Calculated properties

Compound, Space group, Case, Method, Integrated spin magnetization in the atom's Voronoi volume [electrons]
monoclinic HfO2, P21/c, "vanadium (V, which isn't a vacancy) on Hf's site, charge -2, spin 3/2, about C1 symmetry, nucleus: V with 6 O at 2.04 to 2.29 Å, part of the defect and with the most spin", r2SCAN on HSE06 geometries, 2.635